Simulation summary

ErMg2 in I4/mmm
functional: PBE
formation energy: -0.04 eV per atom

Au2P3 in C2/m
functional: r²SCAN+rVV10
formation energy: -0.14 eV per atom
measured: formation enthalpy -23.3 kcal/mol (298 K)